Crystal	Space group	System	Theory	Remark	Result
IrF3 (iridium trifluoride)	R-3c	-	r²SCAN+rVV10	-	magnetic moment 0.00 μB per atom
GeS	P21/c	-	r²SCAN+D4	-	magnetic moment 0.00 μB per atom
TcO2	P42/mnm	-	r²SCAN	-	largest atomic moment 1.58 μB; magnetisation 0.00 T; lead of parallel spins over the best other order -222 meV per magnetic atom
tetragonal KN3	I4/mcm	(101) surface	r²SCAN+rVV10	-	surface energy 0.40 J/m²
Ga1 Nb1 Zn1	I41/amd	(001) surface	learned potential, on a structure that it relaxed and DFT didn't	-	adsorption energy of H by a learned potential, which relaxed the structure -0.26 eV; adsorption energy of N by a learned potential, which relaxed the structure -1.04 eV; adsorption energy of H less that of N by a learned potential, which relaxed the structure 0.79 eV
LaCu	Pm-3m	-	GGA-PBE	-	volume 24.6 Å³ per atom
beryllium-doped GaAs with a dopant concentration of 10^19.85 cm⁻³, grown at 850 °C and anion share 0.5	-	-	HSE (33% exact exchange) defect energies in mass action	in holes, at the solubility limit	log10 of the doping limit per cm³ 20.03
LuOCl (lutetium oxychloride)	R-3m	(0001) surface	band alignment in G0W0 (on r²SCAN's bands)	-	ionisation energy by G0W0 9.49 eV; electron affinity by G0W0 at the most stable face 2.55 eV
BaAuSi	Immm	-	r²SCAN	-	energy above competing phases 33 meV/atom; states at Fermi level 0.51 per eV per atom
Co2 Y3	Pnnm	(100) surface	r²SCAN+rVV10	-	surface energy 1.37 J/m²
V2MoB6	P6/mmm	-	r²SCAN	-	formation energy -0.60 eV per atom
Hf1 Sc1 Si2 V2	P4mm	(001) surface	r²SCAN	-	surface energy 1.60 J/m²
CsSb4O6I	P6/mmm	-	optB86b-vdW	-	density 4.96 g/cm³
TiN on 1.9 nm HfO2 and 0.7 nm SiO2, oxygen plane with 3 N, contact plane with 4 Ga	-	-	drift-diffusion with the PBEsol/HSE06 barrier	-	threshold voltage 0.536 V
SnS–50% SnSe solid solution with 10^18.5 cm⁻³ Na doping, grown at 550 °C (anion share 0.9)	-	-	r²SCAN	-	log10 of the holes per cm³ 20.08; log10 of the compensating charge per cm³ 13.95; log10 of the solubility per cm³ 20.51; supersaturation -0.460 eV
Sr3La5In8	Pm-3m	-	r²SCAN+rVV10	-	volume 31.2 Å³ per atom